Calculated properties

amorphous GaZnO_x (Ga/Zn = 5/1), O atom (bonded to 1 Ga and 2 Zn; to 2 Ga and 2 Zn without the defect; 2.65 Å from the defect) at an O vacancy (charge +2; the missing O was bonded to 3 Ga and 1 Zn; nearest metals Ga at 1.9 Å, Ga at 2.3 Å, Zn at 2.5 Å, Ga at 2.8 Å and Ga at 3.0 Å) by HSE06 on r2SCAN geometries (remark: such values missed their lab check; a learned potential made the glass; includes a lasting rearrangement of the glass) -> ¹⁷O NMR quadrupolar coupling parameter C_Q 5.55 MHz
bare RuAl(110) surface, ordered monolayer of the alcohol C8H18O (R-OH → RO* + ½ H2, R = octyl), grafting density 3.19 molecules/nm², 2 per simulation cell by BEEF-vdW on rev-vdW-DF2 geometries (remark: not checked against measurements; r2SCAN+rVV10's magnetism here may be an artefact) -> grafting energy per molecule from the vapour onto the ungrafted surface (favourable when negative) -1.21 eV, WF of the uncoated surface 4.91 eV
Y-doped rutile TiO2 with 1 Y replacing Ti and 1 interstitial Li per 16 formula units, lowest-energy arrangement identified, zero stress, space group P1, ideal rutile cell setting with a ≤ b by LDA (remark: the same calculation in PBEsol on the r2SCAN+rVV10 structure missed its lab check; the rutile cell can't hold a distortion that may lower it) -> clamped-ion permittivity ε∞,a 6.86, high-frequency dielectric constant along b 6.88, electronic (ion-clamped) permittivity along c 8.09
h-BN (P63/mmc), B on N's site next to O on N's site, at the measured lattice, charge 0, spin 1/2, about C1 symmetry, nucleus: B with 2 N at 1.44 to 1.46 Å and 1 B at 1.57 Å, 1.57 Å from the atom with the most spin by r2SCAN on HSE06 geometries (remark: in a test radical the isotropic part was over 25% off the all-electron value) -> isotropic ¹¹B hyperfine coupling constant -14.7 MHz, ¹¹B anisotropic hyperfine constant b (A∥ = a + 2b) 4.28 MHz
F/a-SiO2 at 4.1 F atoms nm⁻², O atom (bonded to C and Hf; one of 3 alike) of intact adsorbed Hf(OMe)4, adsorbate coverage of 0.69 per nm² by r2SCAN ΔSCF on r2SCAN+rVV10 geometries (remark: its lab check passed, but had no case like this; one small patch, and a learned potential made the glass; the surface is metastable, as it has a lower form; at best metastable, as a reacted form is lower) -> O 1s binding energy (referenced to the vacuum level of the adsorbate-free surface, calibrated to one measured line) 537.58 eV, oxygen 1s core-electron binding energy shift (ΔCEBE) from the same level in the substrate -1.23 eV, O 1s initial-state shift vs. the substrate line -0.87 eV, relaxation contribution to the O 1s chemical shift with respect to the substrate peak -0.36 eV
NiF2(110), reaction Ni* + 2 F* + 2 NH3(g) → Ni vacancy + NiF2(NH3)2(g) at a top Ni atom (originally bonded to 5 F), 1.20 nm² cell by RPBE//r2SCAN+rVV10 (remark: not checked against measurements; a structure isn't fully relaxed; another spin state is close in energy) -> ΔE_overall per atom removed 0.85 eV
gaseous Y(OEt)3, name: triethoxoyttrium by ωB97X-D3(BJ) -> distance between the central Y atom and a coordinating O atom 2.038 Å, smallest O–Y–O bond angle 119 °, maximum bond angle θ(O-Y-O) 120 °
wurtzite aluminum nitride (P63mc), defect pair of Zr incorporated on the Al sublattice and Hf incorporated on the Al sublattice, charge 0, spin 1, about Cs symmetry, nucleus: N with 2 Al at 1.82 Å, 1 Hf at 2.10 Å and 1 Zr at 2.11 Å, 2.11 Å from the atom with the most spin by DD-PBE0 on HSE06 geometries (remark: the ground state is unsure) -> ¹⁴N isotropic hyperfine coupling constant -1.99 MHz, nitrogen-14 anisotropic hyperfine parameter (A∥ − a)/2 -1.13 MHz, e²Qq/h (¹⁴N) -0.64 MHz, N↑ − N↓ in the atom's Voronoi cell 0.118 electrons
bare (0001) face of alpha-phase Al2O3, reaction Al(OCH3)2* + CH3OH(g) → Al(OCH3)3* + H* (on O) at a top Al atom (originally bonded to 3 O), periodic surface cell, 1.37 nm² in area by RPBE//r2SCAN+rVV10 (remark: not checked against measurements) -> ligand-uptake reaction energy -2.46 eV
the reaction Cu(hfac)2* + H* → Cu(hfac)* + Hhfac* on Al/Cu-terminated θ-CuAl2(101), Hhfac: hexafluoroacetylacetone (enol), hfac: hexafluoroacetylacetonate by rev-vdW-DF2 (remark: this method missed its lab check; a bond is so stretched that an adsorbate may be little more than its pieces; the barrier may be far too high, as the path may not begin at the reactant's lowest pose; only an estimate, as no saddle converged) -> activation barrier with respect to the separately adsorbed reactants 1.36 eV
near-interface O vacancy in Si4O5N2/Si(001), a-Si4O5N2 side, 4.7 Å from interface 1, site with 2 Si nearest neighbors by r2SCAN (remark: one site in one model; one charge is only metastable; the defect moves or rebonds away from this site; its rebonding leaves an atom further out short of a bond; not converged with the cell's size; the same calculation in HSE06 missed its lab check) -> Fermi energy relative to the Si VBM at which charge states +2 and +1 are equally stable -0.69 eV
hexagonal cobalt (Co) (P63/mmc), bound vacancy–phosphorus pair, spin-polarized, FM order by r2SCAN on rescaled RPBE geometries (remark: not checked against measurements; this functional tends to overestimate metals' moments) -> base-10 logarithm of the number of vacancies per host atom needed to bind half of the phosphorus atoms at 100 °C -61.8, base-10 logarithm of the number of vacancies per host atom needed to bind half of the phosphorus atoms at 400 °C -34.4, base-10 logarithm of the number of vacancies per host atom needed to bind half of the phosphorus atoms at 800 °C -21.7
adsorbed SiH2CH3 on the Si-terminated (111) surface of CoSi2 at a preadsorbed Si coverage of 16.1 atoms nm⁻², slab area 1.12 × 10⁻¹⁴ cm² per cell by RPBE//rev-vdW-DF2 (remark: the same calculation in rev-vdW-DF2 missed its lab check on clean surfaces) -> formation energy taking CH4(g), SiH4(g) and H2(g) as reference states 0.00 eV, change in E_ads with respect to the pristine surface (positive = less strongly bound) -0.01 eV
bare (110) surface of GaP, etch step *Ga + *PH2 + HF(g) → *Ga-F + PH3(g) (HF turning PH2 into PH3; once the site has reacted with 2 HF), simulation box with 1.25 nm² in-plane area by HSE06-D3(BJ)//r2SCAN+rVV10 (remark: not checked against measurements; a better way to the gas may need less; includes a rearrangement after desorption) -> energy required to desorb the volatile reaction product 1.23 eV
intergranular diffusion of zinc along the Σ5(210)[001] symmetrical tilt boundary of bcc molybdenum by PBEsol (remark: the same calculation in r2SCAN missed its lab check; may depend on the cell's width) -> Zn_Mo–V_Mo pair migration barrier along [1-20] 2.84 eV, energy barrier for Zn interstitial or interstitialcy migration along [001] 1.16 eV, energy barrier for Zn interstitial or interstitialcy migration along [1-20] 2.16 eV
β-ZrF4(100) with one added ZrF4 unit, ligand transfer F* + HI → I* + HF, which hands I to the added Zr atom (originally bonded to 6 F), periodic surface cell, 1.54 nm² in area by r2SCAN+rVV10 (remark: not checked against measurements) -> adsorption energy of the reactant in the initial state, negative when bound -0.35 eV, ΔE (separated reactants → separated products) 0.40 eV, reaction energy to the adsorbed products, referenced to the separated reactants, excluding desorption -0.20 eV, energy of the desorbed gaseous product relative to its adsorbed state 0.60 eV